Simulation summary

Ni3Si (I4/mmm) | DFT (r2SCAN) | nearest neighbours (Ni–Si): 2.42 Å | nearest neighbours (Ni–Ni): 2.43 Å
Rb3Ce2BiSe6 (C2/m) | r2SCAN+rVV10 | band centre from the valence band top (filled shells, Bi 6s): -11.12 eV | electrons per atom (filled shells, Bi 6p): 2.2 | electrons per atom (filled shells, Se 4p): 4.8 | band centre from the valence band top (filled shells, Se 4p): -2.63 eV
ScMgRhAu (F-43m) | DFT (r2SCAN) | unscreened plasma energy of free electrons: 6.75 eV | lowest plasmon: 7.00 eV | plasmonic quality −ε1/ε2 at 633 nm: 0.81 | sunlight absorbed by an opaque piece: 32 % | daylight through a 10 nm film: 47 % | mean interband ε2 from 800 to 2500 nm: 20
Ca6In2O (Fm-3m) | DFT (r2SCAN) | mean Bader basin volume (Ca): 16.9 Å³ | mean Bader basin volume (In): 59.6 Å³ | mean Bader basin volume (O): 16.2 Å³
K2NaTaTe4 (I-42m) | r2SCAN+rVV10 | nearest neighbours (Ta–Te): 2.62 Å | nearest neighbours (Na–Te): 3.15 Å | nearest neighbours (K–Te): 3.51 Å
WCrRhIr (Pmmm), 193Ir Mössbauer parameters | DFT (r2SCAN) | isomer shift against Ir metal (Ir): 1.25 mm/s
Hf6BP2 (P-62m) | DFT (r2SCAN) | mean Bader charge (Hf): 0.98 e | mean Bader charge (B): -1.93 e | mean Bader charge (P): -1.98 e
CsNa2Cu3As2 (R-3m) | DFT (r2SCAN) | mean electron mass: 0.19 electron masses
Ag3AuIn3O8 (P-1) | DFT (r2SCAN) | mean Bader charge (Ag): 0.57 e | mean Bader charge (Au): 1.38 e | mean Bader charge (In): 1.95 e | mean Bader charge (O): -1.12 e
Li2CuTaS4 (Pmn21) | DFT (r2SCAN) | distance to the next valence band: 0.00 eV
Ca2Cu2Sn3 (Cmcm) | DFT (r2SCAN) | mean interband ε2 from 800 to 2500 nm: 16
MgUI6 (C2/c) | r2SCAN+rVV10 | mean Bader charge (Mg): 1.68 e | mean Bader charge (U): 1.99 e | mean Bader charge (I): -0.61 e
KNiPO4 (R-3) | hybrid DFT (HSE06) | computed band gap: 5.58 eV
GaVF3 (Pm-3m) | r2SCAN+U | mean electron mass: 0.52 electron masses
SnTeSe4 (C2/m) | r2SCAN+rVV10 | elastic constant (C44): 28.7 GPa | elastic constant (C55): 11.9 GPa | elastic constant (C66): 8.5 GPa | elastic constant (C15): -0.3 GPa | elastic constant (C25): 0.0 GPa | elastic constant (C35): -11.3 GPa
LaPdSi3 (I4mm) | DFT (r2SCAN) | interband ε2 (0.5 eV): 56 | interband ε2 (0.75 eV): 31 | interband ε2 (1 eV): 28 | interband ε2 (1.25 eV): 27 | interband ε2 (1.5 eV): 25 | interband ε2 (2 eV): 23